VFe<sub>5</sub>Ni<sub>6</sub> [No. 12] by r²SCAN -> ρ × λ (worst axis) 14.2 ×10⁻¹⁶ Ω m², charge-current spin polarization P<sub>j</sub> -3 %
α-Al<sub>2</sub>O<sub>3</sub> [No. 167] by r²SCAN -> elastic stiffness C11 500 GPa, elastic stiffness C12 163 GPa, elastic stiffness C13 120 GPa, elastic stiffness C33 505 GPa, elastic stiffness C44 150 GPa, elastic stiffness C14 21.7 GPa [lab value: C11 497 GPa (trigonal, single crystal, 298 K, adiabatic), C12 163 GPa (corundum, single crystal, adiabatic), C13 112.2 GPa (trigonal, single crystal, 300 K), C33 497 GPa (sapphire (corundum), 298 K), C44 147 GPa (corundum, single crystal, adiabatic)]
Sc<sub>2</sub>MnCo<sub>3</sub> [No. 194] by r²SCAN -> local magnetic moment on Sc -0.47 μB, local magnetic moment on Mn 3.15 μB, local magnetic moment on Co 1.74 μB
MnTa2O6 [Pbcn] by HSE06 -> maximum absolute site-projected moment within Mn spheres 4.25 μB
Mg<sub>4</sub>TiTa<sub>3</sub>N<sub>8</sub> [No. 166] by r²SCAN -> closest Ta–N contact distance 2.14 Å, closest Ti–N contact distance 2.14 Å, closest Mg–N contact distance 2.19 Å
Na<sub>4</sub>Bi<sub>3</sub>MnS<sub>8</sub> [No. 166] by r²SCAN -> local magnetic moment on Mn 3.99 μB
CoTiTaO<sub>6</sub> [No. 102] by r2SCAN+U -> m<sub>e</sub>* (DOS) 1.0 m0, electron effective density of states (Nc) at room temperature 2.6e+19 cm^-3, energy difference between the first and second conduction bands 0.43 eV, hole mass 2.0 m0, density-of-states mass m<sub>d</sub>* for holes 2.1 m0, valence-band effective DOS at room temperature 7.5e+19 cm^-3
Rb<sub>2</sub>PbI<sub>2</sub>F<sub>2</sub> [No. 139] by r2SCAN+rVV10 -> average Bader charge of Rb 0.84 e, average Bader charge of Pb 1.35 e, average Bader charge of I -0.69 e, average Bader charge of F -0.83 e
SrPdPtGe<sub>2</sub> [No. 119] by r²SCAN -> position of the reflectivity dip 490 nm, reflectance R(λ<sub>dip</sub>) 33 %
La4CuAl3O12 [Im-3m] by r²SCAN -> m<sub>e</sub>* (DOS) 8.3 m0, electron effective density of states (Nc) at room temperature 6e+20 cm^-3, energy of the next same-spin conduction band above the lowest conduction band 0.00 eV, hole mass 3.3 m0, density-of-states mass m<sub>d</sub>* for holes 8.1 m0, valence-band effective DOS at room temperature 5.8e+20 cm^-3
K2SnTeSe2 [P-1], 119Sn Mössbauer spectrum by r2SCAN+rVV10 -> isomer shift (IS) at the Sn site relative to CaSnO<sub>3</sub> or SnO<sub>2</sub> 1.64 mm/s, tin quadrupole splitting Δ -1.10 mm/s, electric field gradient (EFG) V<sub>zz</sub> at tin nuclei 11.9 ×10²¹ V/m², electric field gradient asymmetry η at the tin nucleus 0.85
Rb<sub>2</sub>Pb<sub>2</sub>AsP [No. 156] by r2SCAN shifted to the HSE06 gap+SOC -> refractive index extrapolated to infinite wavelength 3.24, ε<sub>∞</sub> 10.5, RI at 589 nm 3.61, long-wavelength birefringence 0.557, double refraction for 589 nm light 1.131, absorption threshold for vertical transitions at α = 1 μm⁻¹ 0.66 eV